Calculated properties

compound; symmetry; method; remark; DD-r²SCANH direct–fundamental gap difference E_g,dir − E_g [eV]
stannite-type Cu₂ZnSiTe₄; -; DD-r2SCANH with spin-orbit coupling; -; 0.11
monoclinic MgAlSiN₃; Cc, No. 9; DD-r2SCANH; -; 0.03
tetragonal AgCuGa₂Se₄; I4̄, No. 82; DD-r2SCANH with spin-orbit coupling; -; 0.00
tetragonal AgCuIn₂S₄; I4̄, No. 82; DD-r2SCANH with spin-orbit coupling; -; 0.00
tetragonal LiNdS₂; I4₁/amd, No. 141; DD-r2SCANH; 4f levels left out; 0.06
Cd2Zn2Te3Se; C2; DD-r2SCANH with spin-orbit coupling; -; 0.00
cubic AgGa₅S₈; F4̄3m, No. 216; DD-r2SCANH with spin-orbit coupling; -; 0.13
orthorhombic K₄Sn₃Se₈; Ccce, No. 68; DD-r2SCANH with spin-orbit coupling; -; 0.00
monoclinic Ge₃As₂P; C2/m, No. 12; DD-r2SCANH with spin-orbit coupling; -; 0.09
rosiaite-type SrSb₂O₆; -; DD-r2SCANH with spin-orbit coupling; -; 0.19
orthorhombic ordered Sb₂Se₁.₅S₁.₅; Pmc2₁, No. 26; DD-r2SCANH with spin-orbit coupling; -; 0.10
tetragonal BaLa₂ZnO₅; I4/mcm, No. 140; DD-r2SCANH with spin-orbit coupling; -; 0.34
perite (PbBiO₂Cl); -; DD-r2SCANH with spin-orbit coupling; -; 0.00
TlIn3S5; C2/m; DD-r2SCANH with spin-orbit coupling; -; 0.07
Ag2Al2Se3S; C2; DD-r2SCANH with spin-orbit coupling; -; 0.00
monoclinic Ga₂GeI₈; C2/m, No. 12; DD-r2SCANH with spin-orbit coupling; -; 0.21
orthorhombic K₂CuNbSe₄; Fddd, No. 70; DD-r2SCANH with spin-orbit coupling; -; 0.18
monoclinic KLuW₂O₈; -; DD-r2SCANH with spin-orbit coupling; -; 0.02
monoclinic Zn₃Ta₂O₈; C2/c, No. 15; DD-r2SCANH with spin-orbit coupling; -; 0.00
rhombohedral YAg₃Te₃; R3̄, No. 148; DD-r2SCANH with spin-orbit coupling; -; 0.00
triclinic KLiS₂O₇; P1̄, No. 2; DD-r2SCANH; -; 0.00
BiTa3O9; P21/m; DD-r2SCANH with spin-orbit coupling; -; 0.00
SrTa2Sb2O9; Fmm2; DD-r2SCANH with spin-orbit coupling; -; 0.38
cubic ordered Mg₀.₂₅Cd₀.₇₅O; P4̄3m, No. 215; DD-r2SCANH with spin-orbit coupling; -; 0.00
monoclinic Ga₂Se₅; C2/m, No. 12; DD-r2SCANH with spin-orbit coupling; -; 0.33
tetragonal ordered Mg₀.₅Hg₀.₂₅Cd₀.₂₅S; P4̄m2, No. 115; DD-r2SCANH with spin-orbit coupling; -; 0.00
AlS; R3m; DD-r2SCANH; -; 1.09
orthorhombic Ba₃GeO₄; Pmn2₁, No. 31; DD-r2SCANH with spin-orbit coupling; -; 0.00
Hg3ZnS4; P-43m; DD-r2SCANH with spin-orbit coupling; -; 0.00
cubic Y₃Ga₅O₁₂; Ia3̄d, No. 230; DD-r2SCANH with spin-orbit coupling; -; 0.00
triclinic TeSe₃O; P1, No. 1; DD-r2SCANH with spin-orbit coupling; -; 0.28
monoclinic Ba₃Si₄P₆; P2₁/m, No. 11; DD-r2SCANH with spin-orbit coupling; -; 0.00